{"compound": "In6P2As3Sb(110) slab", "space_group": "No. 10", "system": "10.3 Å film", "method": "DFT-PBEsol", "calculated electronic band gap [eV]": 0.00}
{"compound": "Ca2MgSbBi(100) slab", "space_group": "No. 36", "system": "9.4 Å film", "method": "DFT-HSE06", "calculated electronic band gap [eV]": 0.79}
{"compound": "TaNiO4", "space_group": "No. 109", "method": "PBEsol+DMFT", "calculated electronic band gap [eV]": 0.35}
{"compound": "CdPb2S3(100) slab", "space_group": "No. 44", "system": "10.6 Å film", "method": "DFT (LDA)", "calculated electronic band gap [eV]": 0.23}